{"compound": "weberite-type Ag2MgGaF7", "system": "(110) surface plane, terminated by half a plane of F, with F and F beneath, from the bulk band edges", "method": "HSE06", "E_vac − E_CBM [eV]": 4.11}
{"compound": "KBePO4", "space_group": "Pna21", "system": "Al on Be's site", "method": "r2SCAN with HSE06 band edges", "trap level E_t − E_v (+1/−1) [eV]": 5.62, "trap depth E_c − E_t (+1/−1) [eV]": 1.59}
{"compound": "h-BN", "space_group": "P6_3/mmc", "system": "nickel incorporated on the boron sublattice", "method": "HSE06", "trap level E_t − E_v (+1/0) [eV]": 0.61, "trap depth E_c − E_t (+1/0) [eV]": 4.91, "trap level E_t − E_v (0/−1) [eV]": 2.45, "trap depth E_c − E_t (0/−1) [eV]": 3.06, "trap level E_t − E_v (−1/−2) [eV]": 5.43, "trap depth E_c − E_t (−1/−2) [eV]": 0.09}
{"compound": "cubic perovskite ScRh3B", "system": "(110) surface plane, ScRhB-terminated, with 2 Rh beneath", "method": "r2SCAN", "work function φ [eV]": 3.86}